Simulation summary

Task: estimate the DFT (PBEsol) result for LiSr2RuO6 (I4/m).
Answer: N(E) within ~0.2 eV of EF 0.528 states/eV per atom, spin polarization ratio near the Fermi energy 17.56 % and highest spin magnetic moment among all atomic sites 0.174 μB